We ran spin-polarized r²SCAN+rVV10 on geometries relaxed without spin on an MFM capacitor at V = 0 (film: Pca21 Hf0.5Zr0.5O2 (001), both electrodes: TaN (111) with Ta termination) (8 cation planes thick, ordered alloy, rock-salt TaN strained to fit the film, abrupt single-domain model, polarization counted from cubic fluorite) (remark: the same calculation in HSE06 missed its lab check; an electrode reconstructed) and found that its electron injection barrier at the electrode from which the polarization points away is 1.10 eV, its φBn at the interface where P points from the film into the electrode is 1.72 eV, its Schottky barrier for holes ΦBp (P away from the contact) is 3.53 eV and its hole injection barrier at the electrode to which the polarization points is 2.90 eV. When the reaction Ru(PhEt)(Et-chd) → Ru(PhEt)* + Et-chd (Ru(PhEt)(Et-chd) = (1-ethyl-1,4-cyclohexadiene)(ethylbenzene)ruthenium) on model SiOCH: methylated a-SiO2, 2.8 Si-CH3 nm⁻², 1.4 OH nm⁻² (1.45 nm² cell) is calculated with r²SCAN+rVV10 (remark: this method missed its lab check on barriers; a lower path may exist; from a constrained structure, not a true saddle; one patch of a glass that a learned potential made; the slab may have a lower form), the activation energy Ea referenced to the adsorbed state is 1.84 eV and the TS energy relative to separated reactants is 0.93 eV.